DFT results

Formula & Symmetry & System & Method & Result \\
\hline
rhombohedral ordered Mg₀.₂Hg₀.₄Zn₀.₄Te & R3m & R3m order with 36% unlike pairs & PET-OMat-S (machine-learned potential) & elastic constant C44 13.43 GPa; highest zone-centre vibration of the computed cell 256.0 cm⁻¹; energy relative to the R3m order with 43% unlike pairs -0.011 meV/atom; Poisson's ratio (Hill average) 0.318; longitudinal speed of sound in a polycrystal 3.083 km/s; transverse speed of sound in a polycrystal 1.593 km/s \\
tetragonal YScS & P4/nmm & - & PET-MAD-S 1.6 (machine-learned potential) & elastic constant C44 50.29 GPa; Poisson's ratio (Hill average) 0.237; longitudinal speed of sound in a polycrystal 4.652 km/s; transverse speed of sound in a polycrystal 2.732 km/s; elastic Debye temperature 328.0 K \\